DFT results

wurtzite AlN (P63mc), interstitial Mg, charge +2, no free-carrier scattering, 1e20 defects/cm³, averaged over directions by PBEsol (partly with r²SCAN force constants) + T-matrix and Boltzmann transport (remark: the same calculation in r2SCAN missed its lab check on dopants that give free carriers; the defect's scattering is probably a little low) → reduction in lattice thermal conductivity at 300 K 48 %, defect-induced thermal resistivity at 300 K 2.9 m K/kW
3C-silicon carbide, Cl_i, charge +1, no free-carrier scattering, 1e20 defects/cm³ by r²SCAN + T-matrix and Boltzmann transport (remark: this method missed its lab check on dopants that give free carriers; the defect's scattering is probably a little low; may not be converged in the phonon mesh) → reduction in lattice thermal conductivity at 300 K 52 %, defect-induced thermal resistivity at 300 K 2.2 m K/kW
cubic diamond (carbon), Ir_C, charge +1, no free-carrier scattering, 1e20 defects/cm³ by PBEsol (partly with r²SCAN force constants) + T-matrix and Boltzmann transport (remark: the same calculation in r2SCAN missed its lab check on dopants that give free carriers; from a small supercell, whose images affect the defect strongly) → reduction in lattice thermal conductivity at 300 K 79 %, defect-induced thermal resistivity at 300 K 1.7 m K/kW
germanium, Sn_Ge, neutral, 1e20 defects/cm³ by r²SCAN + T-matrix and Boltzmann transport (remark: this method missed its lab check) → reduction in lattice thermal conductivity at 300 K 19 %, defect-induced thermal resistivity at 300 K 3.9 m K/kW
α-alumina, aluminum vacancies, charge -3, no free-carrier scattering, 1e20 defects/cm³, averaged over directions by PBEsol (partly with r²SCAN force constants) + T-matrix and Boltzmann transport (remark: the same calculation in r2SCAN missed its lab check on dopants that give free carriers; the defect's scattering is probably a little low; the change in the bonds probably reaches beyond the atoms calculated; a lower structure may have been missed; this charge state may not be the stable one) → reduction in lattice thermal conductivity at 300 K 24 %, defect-induced thermal resistivity at 300 K 8.7 m K/kW
indium gallium zinc oxide (R3m, no. 160), W_In, ordered model, charge +3, no free-carrier scattering, 1e20 defects/cm³, averaged over directions by r²SCAN + T-matrix and Boltzmann transport (remark: this method missed its lab check on dopants that give free carriers; the defect's scattering is probably a little low; the change in the bonds probably reaches beyond the atoms calculated; the real, disordered material conducts heat much less well; probably a little high, from the phonon mesh) → reduction in lattice thermal conductivity at 300 K 34 %, defect-induced thermal resistivity at 300 K 21 m K/kW